Simulation summary

When Ti3AuSb5 [P21/m] is calculated with r2SCAN+rVV10, the volume is 21.1 Å³/atom.
We ran r²SCAN on ScMgNH$_2$ [P3m1, #156] and found that its volume is 9.7 Å³/atom.
When Y$_2$Ti$_2$Si$_3$ (yttrium titanium silicide) [I2$_1$3, #199] is calculated with r²SCAN, the volume is 19.1 Å³/atom.
We ran r²SCAN on WCuSi$_2$ (tungsten copper silicide) [P6$_3$/mmc, #194] and found that its volume is 14.6 Å³/atom.
When Ca2FeO4 [Cmce] is calculated with r²SCAN, the volume is 11.8 Å³/atom.
When Zn3O2(CO3) [P21] is calculated with r2SCAN+rVV10, the volume is 10.2 Å³/atom.
We ran r2SCAN+U+rVV10 on Cu$_4$GeO$_6$ [C222, #21] and found that its volume is 11.2 Å³/atom.
We ran r²SCAN on Mn$_4$CoGe (manganese cobalt germanide) [Cmmm, #65] and found that its volume is 13.6 Å³/atom.
When V$_2$SiO$_6$ [C2, #5] is calculated with r2SCAN+U, the volume is 12.3 Å³/atom.
When AlHgSiSb$_3$ [P3m1, #156] is calculated with r2SCAN+rVV10, the volume is 29.3 Å³/atom.
We ran r²SCAN on InMgSiN$_3$ [Cc, #9] and found that its volume is 12.1 Å³/atom.
We ran r²SCAN on intermetallic Cu$_2$TaAl [C2/m, #12] and found that its volume is 13.7 Å³/atom.